{"formula": "ScAsS", "sg": "P3m1, no. 156", "xc": "PBEsol", "ΔEf [eV per atom]": -1.34}
{"formula": "GaAlN2", "sg": "P3m1, no. 156", "xc": "r2SCAN", "κL along a at 300 K (BTE, r2SCAN) [W/m-K]": 213.18, "b-axis κl at T = 300 K obtained by solving the BTE with the r²SCAN functional [W/m-K]": 213.18, "c-axis lattice thermal conductivity at 300 K from the Boltzmann transport equation with r2SCAN [W/m-K]": 132.79, "mean free path above which phonons carry half of the heat at 300 K (Boltzmann transport, r²SCAN) [nm]": 526.7, "isotropic average of the lattice thermal conductivity tensor at 300 K without isotopic disorder (phonon Boltzmann equation, r2SCAN meta-GGA) [W/m-K]": 199.84, "four-phonon scattering fraction for heat-carrying modes at 300 K from the Boltzmann transport equation with r2SCAN [%]": 3.0}
{"formula": "MgAlB4", "sg": "Immm, no. 71", "xc": "r2SCAN", "√⟨v_F²⟩ [10⁵ m/s]": 11.80}
{"formula": "Mo4TcGeB2", "sg": "I4/mcm, no. 140", "xc": "r2SCAN", "computed band gap [eV]": 0.00}
{"formula": "YNbB4", "sg": "Pbam, no. 55", "xc": "r2SCAN", "mass density [g cm⁻³]": 5.66, "decomposition energy ΔEd (compound minus competing phases) [meV atom⁻¹]": 118, "cohesion energy [eV per atom]": 6.56, "DOS at the Fermi level [per eV per atom]": 0.14}
{"formula": "Hg3Se2S", "sg": "C2, no. 5", "xc": "r²SCAN+rVV10", "mass density [g cm⁻³]": 8.63, "decomposition energy ΔEd (compound minus competing phases) [meV atom⁻¹]": 4, "cohesion energy [eV per atom]": 2.03}
{"formula": "Co3Pt", "sg": "I4/mmm, no. 139", "case": "u: 3.4, double counting: fixed, bands: r2scan, kelvin: 600", "xc": "r²SCAN+DMFT at 600 K with U = 3.4 eV and a fixed double counting", "relative change in resistivity for a tenfold reduction in the assumed scattering rate [%]": 55}
{"formula": "Sm2V2O7", "sg": "Fd-3m, no. 227", "xc": "r²SCAN+U", "remark": "4f moments left out", "maximum on-site magnetic moment [Bohr magnetons]": 0.86, "μ_0M_s [T]": 0.18, "energy of the lowest non-ferromagnetic order relative to the ferromagnetic state [meV per magnetic atom]": 6}